Computed values

r2SCAN molecular dynamics run on Si(111), with one CH3 on each top Si atom, recoil ejection of Si(CH3) from the surface, kick along the outward normal to the group Si(CH3) as a whole, which has 3 Si-Si bonds to the surface and whose Si lies 2.30 Å below the highest atom, 1.15 nm² cell at 0 K, one trajectory after a recoil of 8.971 eV finished: magnetisation integrated within the Si(CH3) group's atomic spheres at t = 8.43 fs = 0.00 μ_B, magnetisation integrated within the Si(CH3) group's atomic spheres at t = 17.26 fs = 0.00 μ_B, magnetisation integrated within the Si(CH3) group's atomic spheres at t = 29.26 fs = 0.00 μ_B, magnetisation integrated within the Si(CH3) group's atomic spheres at t = 44.26 fs = 0.38 μ_B, magnetisation integrated within the Si(CH3) group's atomic spheres at t = 65.26 fs = 0.20 μ_B, magnetisation integrated within the Si(CH3) group's atomic spheres at t = 90.76 fs = 0.27 μ_B